Simulation summary

| crystal | symmetry | case | method | remark | result |
|---|---|---|---|---|---|
| cubic SrPbAl2O6 | Fm-3m | - | r²SCAN-L | doubtful: the cell and its end members may not have kept one structure | alloy formation enthalpy from the Pm-3m parent compounds SrAlO3 and PbAlO3 -5.998 meV/atom |
| trigonal Hf2Ni12Si7 | P-3 | Ge-on-Si substitution (GeSi) (6-fold site), 1 in 14 | DFT-PBEsol | - | density of states within about 0.4 eV of the Fermi energy 0.503 states/eV per atom |
| MoSi2-type Au2Al | - | Cr-on-Al substitution (CrAl), 1 in 9 | hybrid DFT (HSE06) | doubtful: it includes the strain energy of another functional's geometry | substitution energy E_sub 0.49 eV |
| rhombohedral Mg2ScTi3S8 | R-3m | Se-on-S substitution (SeS) (next to 1 Mg and 3 Ti), 1 in 16 | DFT (LDA) | doubtful: the average over energy may be far from the value at the Fermi level itself, and can even change the other way | density of states within about 0.4 eV of the Fermi energy 0.684 states/eV per atom |
| defect chalcopyrite manganese gallium selenide | - | Ag-on-Mn substitution (AgMn), 1 in 5 | DFT (r2SCAN) | - | cell parameter a 5.724 Å; lattice parameter c 10.77 Å; mean dopant–neighbour distance over the 4 closest atoms 2.614 Å; relative change in volume per atom 0.117 % |
| trigonal BaMnZnF6 | P312 | - | PBEsol+SOC | - | maximum local spin moment 4.546 Bohr magnetons; largest orbital moment magnitude on any atom 0.000 Bohr magnetons |
| tetragonal Ba5Ga (110) | P4/mmm | 8.8 Å film | PET-MAD-S 1.6 (machine-learned potential) | - | surface energy σ 0.33 J/m^2 |
| monoclinic La2CoAg | P21/m | - | DFT (r2SCAN) | - | shortest nearest-neighbor distance 2.523 Å |